According to DFT (r2SCAN), palladium(II) sulfate (PdSO4) (P4_2/m) has a formation energy of -1.1 eV per atom.
According to r2SCAN+rVV10, Nd4CS2 (Cmmm) has a formation energy of -1.5 eV per atom.
According to DFT (r2SCAN), Ti3PtC (Cmcm) has a formation energy of -0.9 eV per atom.
According to hybrid DFT (HSE06), LiBC (P63/mmc) has a formation energy of -0.4 eV per atom.
At the r2SCAN+rVV10 level, CsSm2CuSe4 (Cmcm) shows a formation energy of -1.8 eV per atom.
According to DFT (r2SCAN), CdC4O4 (I4/mcm) has a formation energy of -0.7 eV per atom.
According to r2SCAN+rVV10, SrCa5O6 (C2/m) has a formation energy of -3.2 eV per atom.
At the r2SCANh level, K4NaTa5O15 (Pmm2) shows a formation energy of -2.9 eV per atom.
At the DFT (r2SCAN) level, Ca3Ag4 (R-3) shows a formation energy of -0.3 eV per atom.
According to r2SCAN+rVV10, SrSCl (Immm) has a formation energy of -2.3 eV per atom.
According to r2SCAN+rVV10, Ba5Nb2O9(O2) (C2/c) has a formation energy of -3.0 eV per atom.
At the DFT (r2SCAN) level, NbAu (Cmme) shows a formation energy of -0.1 eV per atom.
According to r2SCAN+U, Ni2V4O9 (Cc) has a formation energy of -2.1 eV per atom.
According to DFT (r2SCAN), YHf2N3 (P63mc) has a formation energy of -1.9 eV per atom.
At the hybrid DFT (HSE06) level, Ca4Sb2O9 (P-3c1) shows a formation energy of -2.4 eV per atom.
At the r2SCAN+rVV10 level, CdZn4Se5 (I-4) shows a formation energy of -0.8 eV per atom.